Computed values

compound  space group  case  theory  remark  result  expt.
tetragonal MoSi2  -  +2.4% [001] uniaxial strain  PBE  -  a-axis lattice constant 3.204 Å; unit-cell parameter c 8.063 Å; mass density 6.103 g/cc; avg. NN distance r_NN 2.625 Å; shortest Mo–X distance (X in the first shell) 2.625 Å; largest Mo–ligand distance in the first coordination shell 2.706 Å  unstrained MoSi2 (C11b, I4/mmm): a = 3.19, c = 7.83 Å; unstrained MoSi2 (I4/mmm): density = 6.31 g/cm³ (294 K)
ScInGa2Se6  P-3m1  -  r2SCAN  -  volume 24.9 Å³ per atom  -
orthorhombic AgLiH2O2  Pma2  at a pressure of 6 GPa  HSE06  -  computed band gap 2.58 eV  -
trigonal Fe8TaW3  P3m1  -  SevenNet-0 (machine-learned potential)  -  lowest Γ-point phonon frequency excluding acoustic modes (imaginary reported as negative) 79.48 cm^-1  -
monoclinic TiIr2HfO8  Pm  at a pressure of 8 GPa  HSE06  -  computed band gap 0.00 eV  -
monoclinic Cd8Se3Te5  Pm  Pm-ordered, unlike-pair fraction 50%  LDA  -  computed band gap 0.32 eV  -
orthorhombic Cu3Ir  Pmm2  -  MACE-MPA-0 (machine-learned potential)  -  bulk modulus B 176 GPa  -
Hf2ZrC2N  P3m1  -1.2% biaxial strain in the (0001) plane  LDA  -  DOS within ~0.2 eV of E_F 0.171 states/eV per atom  -
RhCo  P-6m2  -  PBE  -  DOS within ~0.2 eV of E_F 1.139 states/eV per atom; mean carrier speed at the Fermi energy 3.523 10⁵ m/s; spin polarization near E_F -20.65 %; maximum spin magnetic moment on a single atom 1.914 μ_B; relative energy E_rel vs. the CuPt-type polymorph -27.46 meV per atom  -
GaAlO3  R-3  -  r2SCAN+D4  -  lowest Γ-point phonon frequency excluding acoustic modes (imaginary reported as negative) 185.9 cm^-1  -
orthorhombic Sb2S3  Pnma  -0.75% [010] uniaxial strain  PBE+D3(BJ)  without LO-TO splitting  ω_max(Γ) 326 cm^-1  -
rhombohedral Tl3AsS3  R3m  +2% (11-20) biaxial strain, out-of-plane dimension fixed  LDA  -  harmonic mean of the directional hole effective masses 0.396 m0  -
rhombohedral Zr2CN  R-3m  -  PBEsol  -  volume 12.3 Å³ per atom  -
rhombohedral AlGaN2  R3m  applied [11-20]–[1-100] shear of +4.5%  SevenNet-0 (machine-learned potential)  without LO-TO splitting  ω_max(Γ) 674 cm^-1  -
trigonal MoWN2  P-3m1  +2% biaxial strain parallel to (0001)  PBEsol  -  (0001) out-of-plane strain -1.221 %  -
tetragonal AlGaCu2Se4  I-4  -0.5% [001] uniaxial strain  PBE  -  a-axis lattice constant 5.675 Å; unit-cell parameter c 11.16 Å; mass density 4.987 g/cc; avg. NN distance r_NN 2.438 Å; shortest Se–X distance (X in the first shell) 2.433 Å; largest Se–ligand distance in the first coordination shell 2.467 Å  -
hexagonal GaInSSe  P-6m2  +1.5% biaxial strain parallel to (0001)  r2SCAN+D4  -  ΔE vs. the undeformed cell 3.760 meV per atom; mean in-plane stress (negative in compression) 1.533 GPa  -
rhombohedral Sn2Pb3S2Se3  R3m  +3% biaxial strain parallel to (001)  PBEsol  -  volume 27.2 Å³ per atom  -
hcp Cd  -  -  PBE+D3(BJ)  -  DOS within ~0.2 eV of E_F 0.225 states/eV per atom  -
α-GeTe  R3m  -  SevenNet-0 (machine-learned potential)  -  formation energy -0.13 eV/atom  formation enthalpy = -32.64 kJ/mol (298 K)
monoclinic AlInO3  Cm  +0.8% biaxial strain parallel to (010)  PBEsol  -  volume 11.2 Å³ per atom  -
rhombohedral SnSc2BaO6  R32  -  PBE  -  mass density 5.266 g/cc; avg. NN distance r_NN 2.070 Å; a-axis lattice constant 5.745 Å; unit-cell parameter c 14.63 Å; average nearest-neighbor distance at the 3-coordinate Sn site 2.010 Å  -
Mg3Cd2Zn3S8  Cmm2  on the lattice of Mg3Cd2Zn3Se8  PBE+D3(BJ)  -  harmonic mean of the directional hole effective masses 0.463 m0  -
YLu3Ni4Sb4  P-43m  -  PBEsol  without LO-TO splitting  ω_max(Γ) 219 cm^-1  -
PbGeSe2Te  -  2D form  LDA  doubtful  work function 5.93 eV  -
B1 RbF  -  -3% (110) biaxial strain, out-of-plane dimension fixed  PBE  -  effective mass of electrons 0.47 m0  -
monoclinic ZrHfSrBaO6  P2/m  -  PBE  doubtful: the result may have an error that comes from the set-up or the analysis  effective mass of electrons 0.52 m0  -
tetragonal InScN2  P4/mmm  +2% [001] uniaxial strain  GW (G0W0@PBE)  -  computed minimum vertical band gap 1.409 eV  -
orthorhombic Al3PAs2  Imm2  -0.5% [010] uniaxial strain  PBEsol  -  low-frequency dielectric constant 11.2  -
trigonal W4SeTe7  P3m1  -  LDA  doubtful: it includes the strain energy of another functional's geometry  formation energy -0.14 eV/atom  -
orthorhombic TiSi2O6  C222  at a pressure of 12 GPa  LDA  -  volume 13.6 Å³ per atom  -
monoclinic NiPtCo2  C2/m  -  PBE  -  DOS within ~0.2 eV of E_F 1.026 states/eV per atom; mean carrier speed at the Fermi energy 3.047 10⁵ m/s; spin polarization near E_F -67.05 %; maximum spin magnetic moment on a single atom 1.805 μ_B  -